Computed values

[EAM (force field)] Ti2CoCu [P4/mmm], sheared by +4.5% between the [100] and [001] axes: strain energy Es = 8.041 meV atom⁻¹, τ_shear = 3.953 GPa
[PET-OMAD-S (machine-learned potential)] fcc Ag, uniaxially strained by +1.2% along [110]: strain energy Es = 0.722 meV atom⁻¹, σ (uniaxial, tension positive) = 1.166 GPa
[PBEsol] Pb2HfTiO6 [Fm-3m], -2.25% biaxial strain in the (001) plane, other dimensions held (remark: doubtful): strain energy Es = 20.26 meV atom⁻¹
[rev-vdW-DF2] MoTeO6 [Pmn2_1], biaxial ε∥ = +1%, (010) plane: strain energy Es = 1.723 meV atom⁻¹, mean in-plane stress σ∥ (positive = tensile) = 2.385 GPa